DFT results

r2SCAN gives Cl in place of Al at the Σ = 9 (221) symmetric tilt grain boundary (tilt axis [1$\bar{1}$0]) in CsCl-type RuAl (X_Al substitutional at the GB, distance to GB plane 1.2 Å, one X atom per 0.80 nm²) (remark: not checked against measurements; the solute relaxes over 1 Å off that site) a solute segregation energy, referenced to a substitutional site in bulk RuAl (negative values favour segregation) of -0.51 eV.